Computed values

Compound & Space group & Case & Functional & Remark & Result \\
\hline
clean NiAl(110) & - & etch step CH3Cl(g) → CH3 (on 1 Al) + Cl (on 1 Al and 2 Ni) (CH3Cl breaking its C-Cl bond), A = 0.92 nm² per surface cell & r2SCAN+rVV10 & - & zero-point correction to the activation barrier (from the adsorbed state) -0.10 eV; zero-point correction to the transition-state energy (relative to the separated reactants) -0.08 eV; zero-point correction to the adsorption energy before reaction 0.02 eV; zero-point correction to the reaction energy (from the separated reactants to the product) -0.05 eV \\
reaction MoH2Cp2* → MoHCp2* + H* on Mo(110) & - & - & optB88-vdW//rev-vdW-DF2 & the same calculation in rev-vdW-DF2 missed its lab check; an adsorbate's ring lies on the surface, and has nearly left its metal; it probably has a faster way to split & activation barrier from the adsorbed reactant 0.13 eV \\
substitutional Sr on the Hf site with a paired O vacancy at the 180° domain boundary on the (100) plane in polar Pca2₁ Hf$_{0.5}$Zr$_{0.5}$O$_2$ & - & tetragonal distortion pattern reversed, polar layers aligned, cation layers alternating along c, charge state 0, defect pair at (0, 0, 0) and (0.25, -0.25, 0.25) in the nonpolar parent cell, 3-fold coordinated O site, wall area 51 Å² per pair & PBEsol on r2SCAN+rVV10 geometries & not checked against measurements & size of its energy difference between the two domains 0.005 eV \\
initially bare tetragonal SrTiO3(001), SrO-ended, after replacing 2.5 O per nm² by 2 F each & - & 1.21 nm² cell & r2SCAN+rVV10 & - & mean Bader charge before the modification (surface Sr bonded to 2 F of the added atoms) 1.61 e; mean Bader charge after the modification (surface Sr bonded to 2 F of the added atoms) 1.66 e; mean length of the intact back bonds to O before the modification (surface Sr bonded to 2 F of the added atoms) 2.664 Å; mean length of the intact back bonds to O after the modification (surface Sr bonded to 2 F of the added atoms) 2.785 Å \\
interstitial Ir in amorphous TiSi$_2$O$_6$ & - & ground-state site in each structural model, averaged over models & DD-PBE0 on r2SCAN geometries & not checked against measurements; a learned potential made the glass & transition level above valence band (+3/+2) 2.65 eV; transition level above valence band (+2/+1) 3.43 eV; transition level above valence band (+1/0) 4.40 eV; transition level above valence band (0/-1) 5.10 eV \\
titanium disilicide (TiSi$_2$) & Cmcm & solute Mg atoms, rich limits from the elemental reference phases or the onset of spontaneous vacancy formation, neglecting secondary compound phases & RPBE on r2SCAN geometries & not checked against measurements & equilibrium activation energy of diffusion as an interstitial, from its most stable site (Ti-rich) 5.76 eV; equilibrium activation energy of diffusion as an interstitial, from its most stable site (Si-rich) 5.07 eV \\
alpha-quartz SiO2 & P3221 & Hf on Si's site next to interstitial Na, charge 0, spin 1/2, about C1 symmetry, nucleus: Hf with 4 O at 1.95 to 2.03 Å, part of the defect and with the most spin & HSE06 & this charge is never the stable one & net spin on the atom (in its Voronoi cell) 0.579 electrons; net s spin on the atom (in its PAW sphere) 0.020 electrons; net p spin on the atom (in its PAW sphere) 0.003 electrons; net d spin on the atom (in its PAW sphere) 0.373 electrons \\
ZrF$_4$ in the amorphous phase & - & ligand transfer F* + Hhfac → hfac* + HF, which hands hfac to a top Zr atom (originally bonded to 6 F), A = 1.39 nm² per surface cell & r2SCAN+rVV10 & one site of one small amorphous model; the saddle may be that of another motion & zero-point correction to the activation barrier (from the adsorbed state) -0.06 eV; zero-point correction to the transition-state energy (relative to the separated reactants) -0.04 eV \\
zinc-blende indium phosphide & F$\bar{4}$3m & H$_{\mathrm{i}}$-Si$_{\mathrm{In}}$ complex, charge +1, spin 1/2, about C3v symmetry, nucleus: P with 1 Si at 2.27 Å and 3 In at 2.60 to 2.64 Å, 4.43 Å from the atom with the most spin, mean of 3 alike & HSE06 & this charge is never the stable one; the isotropic part lacks core polarization & isotropic ³¹P hyperfine coupling a 28.5 MHz; axial ³¹P hyperfine coupling b (A∥ = a + 2b) 10.8 MHz \\
a-In-Ga-O (cation ratio In:Ga = 3:1) & - & In atom (with a share of the trapped electrons; neighbours O at 2.12, 2.15, 2.19 and 2.23 Å; nearest metal In at 2.91 Å; 5.06 Å from the defect) at an O vacancy holding one H (charge -1; as H on metal; the missing O was bonded to 3 In and 1 Ga; nearest metals In at 1.9 Å, In at 2.0 Å, Ga at 2.1 Å, In at 2.7 Å and Ga at 3.7 Å) & r2SCAN ΔSCF & not checked against measurements; a learned potential made the glass; it may ionize in a larger cell; metals trap two of the electrons, and in HSE06 such forms are almost never as stable as charge +1; without the cell's charged background, about 0.2 eV higher per unit of positive charge & core-level In 3d binding-energy shift (relative to its element's mean in the defect-free film) -0.24 eV \\
Si₂Ge-back-bonded Ge dangling bond near the interface of SiO$_2$ with strain-free Si$_{0.25}$Ge$_{0.75}$(001) & - & 0.9 Å into the Si0.25Ge0.75 from interface 1, total charge 0, reaction: Ge• + HF → Ge-F + H & r2SCAN+rVV10 & one path at one site in one model; the released atom ends up bonded, not free; an end point may not be fully relaxed; the products have a lower arrangement; not checked against measurements & reverse barrier 0.93 eV; reaction energy (final less initial state) 0.24 eV \\
hafnium silicate (HfSiO$_4$) & I4$_1$/amd & Co$_{\mathrm{Hf}}$, charge -3, spin 1, about C2v symmetry, nucleus: Hf with 8 O at 2.00 to 2.36 Å, 3.4 Å from the atom with the most spin, mean of 2 alike & DD-PBE0 on HSE06 geometries & - & net spin on the atom (in its Voronoi cell) -0.004 electrons \\